First-principles data

| crystal | symmetry | theory | result |
|---|---|---|---|
| Gd3In5O12 | P31m | r2SCAN | mass per unit volume 7.29 g cm⁻³; energy relative to competing phases 29 meV atom⁻¹; cohesive energy per atom 5.43 eV atom⁻¹ |
| Ba3Sb2P4 | No. 14 | r2SCAN | mass per unit volume 4.61 g cm⁻³; energy relative to competing phases 63 meV atom⁻¹; cohesive energy per atom 3.66 eV atom⁻¹ |
| CaZr2S3 | P63/mmc | r2SCAN | mass per unit volume 4.64 g cm⁻³; energy relative to competing phases 95 meV atom⁻¹; cohesive energy per atom 5.67 eV atom⁻¹; density of states at the Fermi level 0.05 per eV per atom |
| V2AlLiS6 | No. 5 | r2SCAN+rVV10 | mass per unit volume 2.68 g cm⁻³; energy relative to competing phases 390 meV atom⁻¹; cohesive energy per atom 4.21 eV atom⁻¹ |
| PtZnS2 | No. 10 | r2SCAN+rVV10 | mass per unit volume 7.08 g cm⁻³; energy relative to competing phases 49 meV atom⁻¹; cohesive energy per atom 4.19 eV atom⁻¹ |
| Sn2Sr | No. 166 | PBEsol | mass per unit volume 5.50 g cm⁻³; energy relative to competing phases 22 meV atom⁻¹; density of states at the Fermi level 0.11 per eV per atom |
| Al4Si3 | No. 146 | r2SCAN | mass per unit volume 3.06 g cm⁻³; energy relative to competing phases 259 meV atom⁻¹; cohesive energy per atom 3.79 eV atom⁻¹; density of states at the Fermi level 0.37 per eV per atom |
| PtTa6 | No. 166 | r2SCAN | mass per unit volume 17.43 g cm⁻³; cohesive energy per atom 7.83 eV atom⁻¹; density of states at the Fermi level 0.755 per eV per atom |
| Pd5As3 | No. 25 | r2SCAN+rVV10 | mass per unit volume 9.67 g cm⁻³; energy relative to competing phases 57 meV atom⁻¹; cohesive energy per atom 4.25 eV atom⁻¹; density of states at the Fermi level 0.52 per eV per atom |
| ScMn2NaO4 | No. 166 | r2SCAN+U | mass per unit volume 4.05 g cm⁻³; energy relative to competing phases 25 meV atom⁻¹ |
| Ga8C | C2/m | r2SCAN | mass per unit volume 5.72 g cm⁻³; energy relative to competing phases 146 meV atom⁻¹; cohesive energy per atom 3.22 eV atom⁻¹; density of states at the Fermi level 0.20 per eV per atom |
| ZnMo2O7 | P1 | r2SCAN | mass per unit volume 4.76 g cm⁻³; energy relative to competing phases 55 meV atom⁻¹; cohesive energy per atom 5.22 eV atom⁻¹ |
| Bi2Cu4O | No. 4 | r2SCAN+rVV10 | mass per unit volume 9.06 g cm⁻³; energy relative to competing phases 91 meV atom⁻¹; cohesive energy per atom 3.73 eV atom⁻¹; density of states at the Fermi level 0.24 per eV per atom |
| SnAlCr2Ti4 | No. 115 | r2SCAN | mass per unit volume 5.50 g cm⁻³; energy relative to competing phases 15 meV atom⁻¹; cohesive energy per atom 4.35 eV atom⁻¹; density of states at the Fermi level 0.48 per eV per atom |
| PtCaOF2 | No. 40 | r2SCAN | mass per unit volume 6.96 g cm⁻³; energy relative to competing phases 310 meV atom⁻¹; cohesive energy per atom 4.91 eV atom⁻¹ |
| Pt4Ge | No. 127 | PBEsol | mass per unit volume 18.88 g cm⁻³; density of states at the Fermi level 0.78 per eV per atom |